ZrNi2Si2 in I4/mmm, tetragonal, Ga at the Si position, 25% Ga-doped by mTASK -> near-Fermi-level density of states (DOS, window half-width ≈ 0.4 eV) 0.590 states/eV per atom